DFT results

According to HISS, interstitial H near the interface of HfSiO4 on Si(001) (0.2 Å into the amorphous HfSiO4 from interface 2, the lower (001) face of Si against HfSiO4, bonded to 1 O at charge +1, bonded to 1 Si at charge -1) (remark: one site in one model; shallow levels aren't counted; its depth differs with its charge) has a stable charge with the Fermi level at the VBM of Si of 1 e and a stable charge with the Fermi level at the CBM of Si of -1 e.
According to HISS, N on Si's site near the interface of nitrided SiO2 on Si(001) (7.6 angstroms inside the silicon from interface 1) (remark: one site in one model; shallow levels aren't counted) has a stable charge with the Fermi level at the VBM of Si of 1 e and a stable charge with the Fermi level at the CBM of Si of -1 e.
According to HISS, an Sb-for-Si substitution at the (Si2O)≡Si• dangling-bond site near Al2O3 on Si(001) (0.6 Å into the silicon from its lower (001) interface with Al2O3 (interface 2)) (remark: one site in one model; shallow levels aren't counted) has a stable charge with the Fermi level at the VBM of Si of 0.00 e and a stable charge with the Fermi level at the CBM of Si of -2 e.